Simulation summary

Formula  Space group  Functional  Remark  Result
Co3AlSi3  Ia-3d  r²SCAN  -  energy of formation -0.43 eV per atom
La31SnO32Se8S16  Cm  r²SCAN  -  density 5.60 g/cm³; energy above competing phases 17 meV/atom; cohesive energy 6.30 eV/atom
Dy2MgHfO6  P21/c  a fit to the RPA's screening (on r²SCAN's bands)  -  inverse range of the screening 1.44 Å⁻¹
RhSeCl  R3m  r²SCAN+rVV10  -  bulk modulus 39 GPa
Rb2La2S3  R-3m  vdW-DF-cx  -  barrier to sliding 0.11 meV/Å²; barrier to sliding, at the harder gap if there are two 0.11 meV/Å²
RbW30Mo12Bi4  P4/mmm  r²SCAN  -  mean surface energy of the equilibrium shape 0.65 J/m²; share of the equilibrium shape on its main form of face 83 %; flatness of the equilibrium shape 9.47; elongation of the equilibrium shape 1; sphericity of the equilibrium shape 0.45
SnSiO4  Cc  r²SCAN  -  volume 10.3 Å³ per atom
Li4Ag5CuCd4In8Ga2S24  P-4  r²SCAN  -  bulk modulus 53 GPa
α-terbium sesquisulfide  -  HSE06  4f levels left out  theoretical least direct gap 1.50 eV; theoretical band gap with spin-orbit coupling 1.44 eV
TaPd17Zn7Al7  F-43m  r²SCAN  -  bulk modulus 168 GPa
Na15Mg4Al7Sn4O30(11-1) slab  C2  r²SCAN  -  surface energy 0.94 J/m²
Ba11BiCu6W6O36  P1  r²SCAN+U  -  volume 13.8 Å³ per atom